Computed values

When CuV2Se2S2 (F-43m) is calculated with r2SCAN, the elastic constant (C11) is 131 GPa, the elastic constant (C12) is 70.4 GPa and the elastic constant (C44) is 43.7 GPa.